Task: estimate the r2SCAN+U result for monoclinic SrFeNpO5 (C2/c, monoclinic).
Answer: electron DOS effective mass 2.0 m_e, conduction-band effective DOS at 300 K 7.1e+19 cm⁻³, separation between the lowest conduction band and the next one of the same spin 0.08 eV, energy separation to the opposite-spin conduction band minimum 0.28 eV, effective hole mass 9.9 m_e and m*_DOS,h 8.6 m_e

Task: estimate the r2SCAN+U result for orthorhombic AgMnO2 (Cmcm, orthorhombic).
Answer: electron DOS effective mass 1.6 m_e, conduction-band effective DOS at 300 K 5e+19 cm⁻³, separation between the lowest conduction band and the next one of the same spin 0.00 eV, effective hole mass 2.3 m_e, m*_DOS,h 2.8 m_e and VB effective density of states at 300 K 1.2e+20 cm⁻³

Task: estimate the r2SCAN result for orthorhombic Ag5VO4F2 (Amm2, orthorhombic).
Answer: electron DOS effective mass 1.6 m_e, conduction-band effective DOS at 300 K 5.2e+19 cm⁻³, energy offset of the second conduction band from the first 1.43 eV, effective hole mass 2.4 m_e, m*_DOS,h 5.7 m_e and VB effective density of states at 300 K 3.5e+20 cm⁻³

Q: What does r2SCAN+rVV10 give for C7H7BrO (P21)?
A: The electron DOS effective mass is 1.7 m_e, the conduction-band effective DOS at 300 K is 5.6e+19 cm⁻³, the energy offset of the second conduction band from the first is 0.12 eV, the effective hole mass is 2.9 m_e, the m*_DOS,h is 7.1 m_e and the VB effective density of states at 300 K is 4.7e+20 cm⁻³.

Task: estimate the r2SCAN+U+rVV10 result for monoclinic MnHCO3 (P21/c, monoclinic).
Answer: electron DOS effective mass 5.6 m_e, conduction-band effective DOS at 300 K 3.3e+20 cm⁻³, separation between the lowest conduction band and the next one of the same spin 0.00 eV, effective hole mass 34 m_e, m*_DOS,h 13 m_e and VB effective density of states at 300 K 1.1e+21 cm⁻³

Task: estimate the r2SCAN+rVV10 result for RbPaSeS2 (P4/mmm).
Answer: electron DOS effective mass 7.9 m_e, conduction-band effective DOS at 300 K 5.5e+20 cm⁻³, energy offset of the second conduction band from the first 0.00 eV, effective hole mass 0.57 m_e, m*_DOS,h 1.9 m_e and VB effective density of states at 300 K 6.4e+19 cm⁻³

Q: What does r2SCAN give for SrAcScO4 (I4mm)?
A: The electron DOS effective mass is 0.58 m_e, the conduction-band effective DOS at 300 K is 1.1e+19 cm⁻³, the energy offset of the second conduction band from the first is 0.64 eV, the effective hole mass is 2.0 m_e, the m*_DOS,h is 7.7 m_e and the VB effective density of states at 300 K is 5.3e+20 cm⁻³.

Task: estimate the r2SCAN+rVV10 result for triclinic Rb3HS (P-1, triclinic).
Answer: electron DOS effective mass 1.9 m_e, conduction-band effective DOS at 300 K 6.7e+19 cm⁻³, energy offset of the second conduction band from the first 0.25 eV, effective hole mass 7.3 m_e, m*_DOS,h 7.9 m_e and VB effective density of states at 300 K 5.5e+20 cm⁻³

Task: estimate the r2SCAN+U result for Mn8O13F3 (Pm).
Answer: electron DOS effective mass 3.2 m_e, conduction-band effective DOS at 300 K 1.5e+20 cm⁻³, separation between the lowest conduction band and the next one of the same spin 0.06 eV, effective hole mass 2.3 m_e, m*_DOS,h 3.9 m_e and VB effective density of states at 300 K 2e+20 cm⁻³

Q: What does r2SCAN+rVV10 give for monoclinic C10H10FN2O2V (C2/c, monoclinic)?
A: The electron DOS effective mass is 16 m_e, the conduction-band effective DOS at 300 K is 1.7e+21 cm⁻³, the energy offset of the second conduction band from the first is 0.00 eV, the effective hole mass is 33 m_e, the m*_DOS,h is 17 m_e and the VB effective density of states at 300 K is 1.8e+21 cm⁻³.

Q: What does r2SCAN+U give for orthorhombic CsMn2O4 (Pmmn, orthorhombic)?
A: The electron DOS effective mass is 0.81 m_e, the conduction-band effective DOS at 300 K is 1.8e+19 cm⁻³, the separation between the lowest conduction band and the next one of the same spin is 0.00 eV, the energy separation to the opposite-spin conduction band minimum is 0.79 eV, the effective hole mass is 2.3 m_e and the m*_DOS,h is 2.2 m_e.

Q: What does r2SCAN+U+rVV10 give for tetragonal CsMnBr2Cl (P4/mmm, tetragonal)?
A: The electron DOS effective mass is 0.32 m_e, the conduction-band effective DOS at 300 K is 4.5e+18 cm⁻³, the separation between the lowest conduction band and the next one of the same spin is 0.57 eV, the effective hole mass is 1.3 m_e, the m*_DOS,h is 6.4 m_e and the VB effective density of states at 300 K is 4.1e+20 cm⁻³.

Task: estimate the r2SCAN result for monoclinic CsZnF4 (C2/c, monoclinic).
Answer: electron DOS effective mass 11 m_e, conduction-band effective DOS at 300 K 9e+20 cm⁻³, separation between the lowest conduction band and the next one of the same spin 0.00 eV, effective hole mass 2.9 m_e, m*_DOS,h 9.0 m_e and VB effective density of states at 300 K 6.8e+20 cm⁻³

Task: estimate the r2SCAN result for trigonal YAg3Se3 (P-31m, trigonal).
Answer: electron DOS effective mass 0.16 m_e, conduction-band effective DOS at 300 K 1.6e+18 cm⁻³, energy offset of the second conduction band from the first 1.44 eV, effective hole mass 0.73 m_e, m*_DOS,h 2.2 m_e and VB effective density of states at 300 K 8.3e+19 cm⁻³

Q: What does r2SCAN+U give for monoclinic Sm2MnTiO6 (P21/c, monoclinic)?
A: The electron DOS effective mass is 2.4 m_e, the conduction-band effective DOS at 300 K is 9.1e+19 cm⁻³, the separation between the lowest conduction band and the next one of the same spin is 0.08 eV, the effective hole mass is 3.5 m_e, the m*_DOS,h is 9.0 m_e and the VB effective density of states at 300 K is 6.8e+20 cm⁻³.

Task: estimate the r2SCAN+rVV10 result for monoclinic Bi4Sb2S9 (C2/c, monoclinic).
Answer: electron DOS effective mass 0.59 m_e, conduction-band effective DOS at 300 K 1.1e+19 cm⁻³, energy offset of the second conduction band from the first 0.05 eV, effective hole mass 1.2 m_e, m*_DOS,h 1.8 m_e and VB effective density of states at 300 K 6.1e+19 cm⁻³

Q: What does r2SCAN+rVV10 give for orthorhombic Sr2CdBiAs (Cmc21, orthorhombic)?
A: The electron DOS effective mass is 0.091 m_e, the conduction-band effective DOS at 300 K is 6.8e+17 cm⁻³, the energy offset of the second conduction band from the first is 0.49 eV, the effective hole mass is 0.23 m_e, the m*_DOS,h is 0.30 m_e and the VB effective density of states at 300 K is 4e+18 cm⁻³.

Q: What does r2SCAN+rVV10 give for monoclinic KIn2UCl8 (P2/m, monoclinic)?
A: The electron DOS effective mass is 3.7 m_e, the conduction-band effective DOS at 300 K is 1.8e+20 cm⁻³, the separation between the lowest conduction band and the next one of the same spin is 0.01 eV, the energy separation to the opposite-spin conduction band minimum is 0.48 eV, the effective hole mass is 5.9 m_e and the m*_DOS,h is 8.3 m_e.

Q: What does r2SCAN give for LaTiSbO6 (P-31c)?
A: The electron DOS effective mass is 3.7 m_e, the conduction-band effective DOS at 300 K is 1.8e+20 cm⁻³, the energy offset of the second conduction band from the first is 0.00 eV, the effective hole mass is 9.5 m_e, the m*_DOS,h is 19 m_e and the VB effective density of states at 300 K is 2.1e+21 cm⁻³.

Task: estimate the r2SCAN+rVV10 result for rhombohedral Eu2SeAt2 (R-3m, rhombohedral).
Answer: electron DOS effective mass 1.3 m_e, conduction-band effective DOS at 300 K 3.6e+19 cm⁻³, separation between the lowest conduction band and the next one of the same spin 1.82 eV, energy separation to the opposite-spin conduction band minimum 0.54 eV, effective hole mass 5.2 m_e and m*_DOS,h 4.6 m_e

Q: What does r2SCAN give for MgZrO3 (Pnma)?
A: The electron DOS effective mass is 1.8 m_e, the conduction-band effective DOS at 300 K is 5.9e+19 cm⁻³, the energy offset of the second conduction band from the first is 0.00 eV, the effective hole mass is 1.2 m_e, the m*_DOS,h is 1.2 m_e and the VB effective density of states at 300 K is 3.1e+19 cm⁻³.

Task: estimate the r2SCAN+U result for triclinic Ti4VO8 (P1, triclinic).
Answer: electron DOS effective mass 2.5 m_e, conduction-band effective DOS at 300 K 9.7e+19 cm⁻³, separation between the lowest conduction band and the next one of the same spin 0.09 eV, effective hole mass 6.6 m_e, m*_DOS,h 7.5 m_e and VB effective density of states at 300 K 5.1e+20 cm⁻³

Q: What does r2SCAN+U give for Y2MnSbO7 (Imma)?
A: The electron DOS effective mass is 0.73 m_e, the conduction-band effective DOS at 300 K is 1.6e+19 cm⁻³, the separation between the lowest conduction band and the next one of the same spin is 1.51 eV, the energy separation to the opposite-spin conduction band minimum is 1.89 eV, the effective hole mass is 2.1 m_e and the m*_DOS,h is 2.8 m_e.

Q: What does r2SCAN give for monoclinic Cu2Al6O5(BO3)4 (Cm, monoclinic)?
A: The electron DOS effective mass is 18 m_e, the conduction-band effective DOS at 300 K is 1.9e+21 cm⁻³, the separation between the lowest conduction band and the next one of the same spin is 0.17 eV, the m*_DOS,h is 18 m_e, the VB effective density of states at 300 K is 2e+21 cm⁻³ and the splitting between the top valence band and the next same-spin band is 0.06 eV.

Task: estimate the r2SCAN result for tetragonal LiBiPt2O4 (P4/nmm, tetragonal).
Answer: electron DOS effective mass 0.60 m_e, conduction-band effective DOS at 300 K 1.2e+19 cm⁻³, energy offset of the second conduction band from the first 0.00 eV, effective hole mass 0.51 m_e, m*_DOS,h 0.50 m_e and VB effective density of states at 300 K 8.9e+18 cm⁻³

Task: estimate the r2SCAN result for cubic TiMnRhGe (F-43m, cubic).
Answer: electron DOS effective mass 5.8 m_e, conduction-band effective DOS at 300 K 3.5e+20 cm⁻³, energy offset of the second conduction band from the first 0.04 eV, effective hole mass 0.41 m_e, m*_DOS,h 0.80 m_e and VB effective density of states at 300 K 1.8e+19 cm⁻³

Task: estimate the r2SCAN result for monoclinic CaYCuSe3 (P21/m, monoclinic).
Answer: electron DOS effective mass 1.2 m_e, conduction-band effective DOS at 300 K 3.2e+19 cm⁻³, energy offset of the second conduction band from the first 0.50 eV, effective hole mass 1.1 m_e, m*_DOS,h 3.6 m_e and VB effective density of states at 300 K 1.7e+20 cm⁻³

Q: What does r2SCAN+rVV10 give for LiUBr2Cl4 (C2)?
A: The electron DOS effective mass is 26 m_e, the conduction-band effective DOS at 300 K is 3.4e+21 cm⁻³, the separation between the lowest conduction band and the next one of the same spin is 0.00 eV, the m*_DOS,h is 26 m_e, the VB effective density of states at 300 K is 3.4e+21 cm⁻³ and the splitting between the top valence band and the next same-spin band is 0.34 eV.

Q: What does r2SCAN give for orthorhombic Cs(NH3)NH2 (Pnma, orthorhombic)?
A: The electron DOS effective mass is 0.43 m_e, the conduction-band effective DOS at 300 K is 7.1e+18 cm⁻³, the energy offset of the second conduction band from the first is 1.18 eV, the effective hole mass is 7.2 m_e, the m*_DOS,h is 13 m_e and the VB effective density of states at 300 K is 1.2e+21 cm⁻³.

Task: estimate the r2SCAN+rVV10 result for triclinic C12H21BrO3 (P-1, triclinic).
Answer: electron DOS effective mass 4.8 m_e, conduction-band effective DOS at 300 K 2.6e+20 cm⁻³, energy offset of the second conduction band from the first 0.15 eV, effective hole mass 19 m_e, m*_DOS,h 11 m_e and VB effective density of states at 300 K 9.4e+20 cm⁻³

Task: estimate the r2SCAN+rVV10 result for monoclinic C10H8Cu2N8 (P21/c, monoclinic).
Answer: electron DOS effective mass 2.8 m_e, conduction-band effective DOS at 300 K 1.2e+20 cm⁻³, energy offset of the second conduction band from the first 0.21 eV, effective hole mass 9.4 m_e, m*_DOS,h 10 m_e and VB effective density of states at 300 K 7.9e+20 cm⁻³

Task: estimate the r2SCAN+rVV10 result for tetragonal Cs2CuAuBr2Cl4 (I4/mmm, tetragonal).
Answer: electron DOS effective mass 2.3 m_e, conduction-band effective DOS at 300 K 8.8e+19 cm⁻³, energy offset of the second conduction band from the first 3.10 eV, effective hole mass 0.39 m_e, m*_DOS,h 1.3 m_e and VB effective density of states at 300 K 3.5e+19 cm⁻³